Calculated properties

At the PBEsol level, TlHg2CsSe4 (space group I222) (remark: doubtful: two programs disagree under PBEsol) shows a power reflection coefficient at 589 nm of 36.24 %, a real part of the complex refractive index at 589 nm of 3.633 and an extinction coefficient k at 589 nm of 1.151. According to WC, the (101) facet of Ga2Ca4N (space group I41/amd) (9.3 Å film) has an average DOS within approximately ±0.2 eV of the Fermi level of 0.341 states/eV per atom. At the r2SCAN level, a neutral vacancy on the Ni sublattice (site 3 of 3) in Ni5FeMn4 (space group C2/m) (30-atom cell, from the pure elements) (remark: doubtful: it includes the strain energy of another functional's geometry) shows a ΔEf of 0.8 eV. At the PBEsol level, Sc8CN3S3 (space group R-3m) shows an average DOS within approximately ±0.4 eV of the Fermi level of 0.354 states/eV per atom.